Calculated properties

MEAM (force field) predicts that the neutral Pt self-interstitial in Pt (27-atom cell, from the pure elements) has a ΔE$_{f}$ of 9.70 eV.
MACE-MPA-0+D3(BJ) (machine-learned potential) predicts that InSb has a longitudinal wave speed c$_{L}$ in a polycrystal of 3.454 km s⁻¹, an aggregate shear-wave velocity V$_{S}$ of 1.730 km s⁻¹ and an elastic-constant Debye temperature T$_{D}$ of 177.1 K. Experiment gives it a longitudinal speed of sound of 3.59 km/s (293 K), a transverse speed of sound of 1.91 km/s (293 K) and a Debye temperature of 202 K.
DFT (LDA) gives the (001) facet of orthorhombic TiNiSi (7.0 Å film) a density of states N(E) averaged over approximately E$_{F}$ ± 0.2 eV of 1.031 states/eV per atom.
PET-OMAD-S (machine-learned potential) predicts that the (11$\bar{2}$0) facet of ScTlS$_{2}$ (space group P6$_{3}$/mmc) (3.8 Å film) has a surface formation energy of 0.44 J/m².
DFT-PBE gives ordered PtSi$_{0.25}$Ge$_{0.75}$ (space group Pm) a formation energy from the elements of -0.51 eV atom⁻¹.
DFT-PBE predicts that a (001) surface slab of Ta (about 10 Å thick, with Fe for the outermost Ta) has a density of states N(E) averaged over approximately E$_{F}$ ± 0.2 eV of 1.556 states/eV per atom and an electron spin polarization in an energy window around E$_{F}$ of -20.12 %.
DFT (LDA) predicts that the neutral Si self-interstitial in BaSi$_{6}$N$_{8}$O (space group Imm2) (32-atom cell, from the pure elements) (remark: doubtful: it includes the strain energy of another functional's geometry) has a ΔE$_{f}$ of 4.01 eV.
DFT-PBE predicts that a neutral vacant O site (Va_O) (3-fold site) in Al2GaInO6 (space group R3, no. 146) (40-atom cell) has a mean outward displacement of first-shell atoms from the defect site of -0.047 angstrom and a largest displacement of a host atom of 0.482 angstrom.